Q: What does r2SCAN+rVV10 give for MoCl5 adsorbed on a full inhibitor layer of hexafluoroacetylacetone (enol) (bound by Hhfac + OH* → C5HO2F6* + H2O; 2.7 per nm²), less one molecule per cell, on amorphous Al2O3 surface bearing 7.2 OH groups per nm² (surface cell area 1.11 nm²) (remark: one patch of a glass that a learned potential made; the slab has a lower form)?
A: The minimum interatomic distance between Cl of the adsorbed molecule and H of the substrate surface is 2.30 Å, the minimum interatomic distance between Mo of the adsorbed molecule and O of the substrate surface is 2.17 Å, the height of the precursor's Mo relative to the undisturbed layer's topmost non-H atom is -2.1 Å and the net QTAIM (Bader) charge of the adsorbed species is -0.10 e.